Computed values

With r²SCAN+U+rVV10, we obtain for Fe9O10 (No. 2) a calculated bandgap of 1.31 eV.